Computed values

According to DFT (r2SCAN), a B2 AgMg(210) slab has a surface energy of 1.08 J/m2.